A freestanding sheet of Sb8Se6TeS5 was studied in hybrid DFT (HSE06) (remark: doubtful: it includes the strain energy of another functional's geometry), where its enthalpy of mixing from the two-dimensional end members Sb4Se3Te3 and Sb4Se3S3 of the same structure type equals 7.168 meV/atom.